1. orthorhombic Cs₃Ni₂O₅ (space group Cmmm, No. 65): r2SCAN volume 25 Å³ per atom
2. monoclinic V₂Mo₂O₁₁ (space group C2/m, No. 12): r2SCAN+rVV10 volume 13 Å³ per atom
3. rock salt lead telluride (space group Fm3̄m, No. 225): AFQMC on cohesion (with the RPA's size correction) cohesive energy by AFQMC 3.26 eV per atom, share of the cohesive energy that comes from correlation 60 % [experimental value: cohesive energy 465 kJ/mol (heats of formation)]
4. tetragonal NbAl₄ (space group P4/nmm, No. 129): r2SCAN volume 16 Å³ per atom
5. monoclinic Co₅(PO₄)₃ (space group C2, No. 5): r2SCAN capacity for Li down to 1.5 V 416 mAh/g, change of volume with Li down to 1.5 V 4 %
6. rhombohedral LiSc(CO₃)₂ (space group R3̄, No. 148): r2SCAN theoretical band gap 4.6 eV
7. Mn3RhC (space group Pm-3m), transition: Néel: PBE force theorem Curie-Weiss temperature by the force theorem -847 K
8. Tl2Pb2Te3 (space group I213): HSE06 theoretical band gap 1.1 eV
9. Li2BaTe2 (space group P-3m1): PBE density 4.27 g/cm³, energy above competing phases 16 meV/atom
10. CsC8P (space group C2/m): r2SCAN+rVV10 density 2.49 g/cm³, energy above competing phases 97 meV/atom, cohesive energy 6.63 eV/atom
11. monoclinic La₂O₂(TeO₃) (space group Cc, No. 9): PBE formation energy -2.6 eV per atom
12. monoclinic calcium metaborate (space group C2/c, No. 15): PBEsol, Reuss's bound at 300 K Reuss bulk modulus at 300 K by PBEsol 64 GPa
13. orthorhombic YPdGa₂ (space group Cmcm, No. 63): r2SCAN density 7.58 g/cm³, energy above competing phases -35 meV/atom, cohesive energy 4.33 eV/atom, states at Fermi level 0.38 per eV per atom
14. RuCd2H6 (space group Fm-3m): r2SCANh volume 9 Å³ per atom
15. Ca2Al2O5 (space group Pmc21): r2SCAN formation energy -3.3 eV per atom [experimental value: Ca2Al2O5 (phase not stated): formation enthalpy -704 kcal/mol (298 K)]
16. RbCrTe2 (space group P-3m1): r2SCAN+rVV10 (remark: the magnetic order is undecided) largest atomic moment 3.24 μB, magnetisation 0.00 T, lead of parallel spins over the best other order -1 meV per magnetic atom